[PBEsol] orthorhombic ordered NiSi0.5Ge0.5 (Pmc21, no. 26), (0 1 0) facet, d_slab = 11.3 Å: surface formation energy = 2.27 J/m^2
[WC] orthorhombic CuCoSi2 (Pmc21, no. 26), (0 1 0) facet, d_slab = 17.0 Å (remark: doubtful: it includes the strain energy of another functional's geometry): surface formation energy = 2.03 J/m^2